Computed values

compound	theory	remark	0 K thermochemical limit for the reaction [eV]
gas-phase DEA reaction GeHCl2 + e⁻ → GeHCl + Cl⁻	ωB97M-V//ωB97X-D3(BJ)	not checked against measurements	-1.05
gas-phase DEA channel As(OH)3 + e⁻ → As(OH)2 + OH⁻	ωB97M-V//ωB97X-D3(BJ)	not checked against measurements	2.19
gas-phase negative ion formation via e⁻ + TiH2F → TiHF⁻ + H	CCSD(T)//ωB97X-D3(BJ)	not checked against measurements; a ground state's spin is unsure	2.04
electron-impact cracking of VO2F gas to VOF⁺ + O + 2e⁻	CCSD(T)//ωB97X-D3(BJ)	not checked against measurements; some of this molecule's thresholds have a large triples correction	14.56